DFT results

| Compound | Theory | Remark | Result |
|---|---|---|---|
| TaMoN(001) (P4/nmm) on top of GeSb₂Te₄(0001) (R3̄m) | r2SCAN+rVV10 | this method failed a lab check: work of separation | ideal work of separation 0.73 J m⁻² |
| YGe₃(010) (Cmcm) on top of LiH(100) (Fm3̄m) | r2SCAN+rVV10 with HSE06 band edges | this method failed a lab check: a barrier's change between two metals on one substrate | Schottky barrier to the conduction band 0.50 eV; Schottky barrier to the valence band 3.46 eV |
| Y₅Si₃/CdSe(101̄0) | DFT (r2SCAN) | - | interfacial energy -1.64 J m⁻² |
| Rh(001) on HfO2(111) (baddeleyite structure) | r2SCAN+rVV10 | - | equilibrium interfacial distance d_0 1.52 Å |
| Ta₂Si/GaSb(110) | DFT (r2SCAN) | - | interfacial energy 1.59 J m⁻² |
| P63/mmc MnAs(10-10) on Pnnm PtO2(010) | r2SCAN+rVV10 with HSE06 band edges | this method failed a lab check: a barrier's change between two metals on one substrate | Schottky barrier to the conduction band 0.93 eV; Schottky barrier to the valence band 1.18 eV |
| I4/mmm WSi2(110) on Fm-3m Be2C(111) | r2SCAN+rVV10 with HSE06 band edges | this method failed a lab check: a barrier's change between two metals on one substrate | Schottky barrier to the conduction band 1.25 eV; Schottky barrier to the valence band 0.66 eV |
| Mg(OH)₂(0001) (P3̄m1) on top of Ni(111) (Fm3̄m) | r2SCAN+rVV10 | this method missed its lab check | out-of-plane static dielectric constant of the film 4.05 |
| crystalline MoWN₂/a-HfSiO₄ interface | DFT (r2SCAN) | a learned potential made the glass | separated-electrode WF 4.975 eV; rigid work of separation 1.442 J m⁻² |
| CaZn₂As₂(0001) (P3̄m1) on top of Al₂O₃(0001) (R3̄c) | r2SCAN+rVV10 | - | ideal work of separation 1.06 J m⁻²; shortest interfacial contact distance 2.05 Å; dipole potential step across the interface 0.29 eV |
| P4/nmm LaSF(001) on I4/mmm SrO2(001) | r2SCAN+rVV10 | - | ideal work of separation 0.36 J m⁻²; shortest interfacial contact distance 2.91 Å; dipole potential step across the interface 0.38 eV |
| crystalline TaWN₂/a-HfO₂ interface, with 4.5 O/nm² at the interface | DFT (r2SCAN) | a learned potential made the glass | separated-electrode WF 6.036 eV |
| R-3m SrZrN2(10-14) on Fd-3m Ge(110) | r2SCAN+rVV10 with HSE06 band edges | - | valence band lineup (SrZrN₂ measured from Ge) -1.03 eV; conduction band lineup (SrZrN₂ measured from Ge) -0.56 eV |
| MoS₂(0001) (P6₃/mmc) on a GaSb(111)A (F4̄3m) substrate | r2SCAN+rVV10 with HSE06 band edges | - | valence band lineup (MoS₂ measured from GaSb) -1.00 eV; conduction band lineup (MoS₂ measured from GaSb) -0.17 eV |
| Ta₂Ni/InGaAs₂(001) | DFT (r2SCAN) | - | interfacial energy 0.52 J m⁻² |
| SrO(100) (Fm3̄m) on top of GaS(0001) (P6₃/mmc) | r2SCAN+rVV10 | - | ideal work of separation 0.31 J m⁻²; shortest interfacial contact distance 3.30 Å; dipole potential step across the interface -0.36 eV |